{"formula": "In₅Ga₂As₇", "sg": "Cm", "case": "Cd at the In position (site 4 of 5), 1 in 15", "xc": "DFT-PBEsol", "substitution energy E_sub [eV]": 0.74}
{"formula": "ordered Ba₀.₇₅Sr₀.₂₅Mg₂", "sg": "P3m1", "case": "Ca at the Ba position (next to 3 Ba, 12 Mg and 1 Sr), 1 in 9", "xc": "r2SCAN+SOC", "remark": "doubtful: it includes the strain energy of another functional's geometry", "substitution energy E_sub [eV]": 0.03}
{"formula": "TaWMo5", "sg": "I4mm", "case": "Ti substituting for Mo (site 1 of 5), 1 in 25", "xc": "DFT-PBEsol", "substitution energy E_sub [eV]": 0.02}
{"formula": "In₂BiSbTe₄", "sg": "P2/m", "case": "P at the Te position (next to 2 Bi, 3 In and 1 Sb), 1 in 16", "xc": "DFT-PBEsol", "remark": "doubtful", "substitution energy E_sub [eV]": 0.57}
{"formula": "CrRh2Sn", "sg": "P4/mmm", "case": "Ru substituting for Rh, 1 in 16", "xc": "DFT (LDA)", "remark": "doubtful: it includes the strain energy of another functional's geometry", "substitution energy E_sub [eV]": 0.58}
{"formula": "PbO", "sg": "I4/m", "case": "Bi substituting for Pb, 1 in 12", "xc": "DFT-PBEsol", "remark": "doubtful: it includes the strain energy of another functional's geometry", "substitution energy E_sub [eV]": 0.50}
{"formula": "BaMgCu₂", "sg": "R3̄m", "case": "Pb at the Mg position, 1 in 8", "xc": "optB88-vdW", "remark": "doubtful: it includes the strain energy of another functional's geometry", "substitution energy E_sub [eV]": 0.23}
{"formula": "V₆AlSn", "sg": "Pm3̄", "case": "In at the Al position, 1 in 4", "xc": "optB86b-vdW", "remark": "doubtful: it includes the strain energy of another functional's geometry", "substitution energy E_sub [eV]": 0.90}
{"formula": "MgIrCuAl", "sg": "F-43m", "case": "Ru substituting for Ir, 1 in 8", "xc": "DFT-PBEsol", "substitution energy E_sub [eV]": 0.68}
{"formula": "chalcopyrite CdSnAs2", "sg": "I-42d", "case": "Mg substituting for Cd, 1 in 8", "xc": "DFT-r2SCAN", "substitution energy E_sub [eV]": -0.86}
{"formula": "2H-MoS2", "sg": "P63/mmc", "case": "Pt substituting for Mo, 1 in 8", "xc": "optB88-vdW", "remark": "doubtful: it includes the strain energy of another functional's geometry", "substitution energy E_sub [eV]": 4.49}
{"formula": "BaAgGaGe₂", "sg": "I4̄m2", "case": "Pb at the Ga position, 1 in 5", "xc": "MACE-MPA-0 (machine-learned potential)", "substitution energy E_sub [eV]": 0.50}